W at the Σ3 STGB (boundary plane (111), tilt axis [1-10]) in bcc Mo, solute in place of Mo, solute density per area 1.45 nm⁻²
functional: DFT-r2SCAN
remark: the solute's site lies off the boundary plane
nearest-neighbor W-Mo distance (shortest): 2.73 angstrom
net atomic charge of the W solute from Bader analysis: -0.12 e
solute-induced expansion normal to the boundary (relative to the clean boundary): 0.00 angstrom